formula, system, theory, remark, result
(111) face of silicon with one hydrogen atom chemisorbed on each outermost atom, "band of the rock of CH3 bonded to C (mixed with the C-C stretch of CH3 bonded to C; rock of CH3 bonded to N; the lower in wavenumber of 2 such; 3 modes per cell) at the reacting site after the step Si-H* + Hf(NEtMe)4 → Si-Hf(NEtMe)3* + HNEtMe, lateral cell size 1.2 nm²", PBEsol, "not checked against measurements; the product may have lower forms; rough, from few k-points", total in-plane IR intensity per cell (both components added) 140 km/mol
α-cristobalite SiO2(101) with 4.9 single silanols per nm², "band of the O-H stretch of OH bonded to Si (one mode per cell) at the reacting site after the step O-H* + MoOCl4 → O-MoOCl3* + HCl, 1.6 nm² cell", PBEsol, not checked against measurements; the product may have lower forms, IR band intensity per simulation cell (electric field along the surface normal) 8.7 km/mol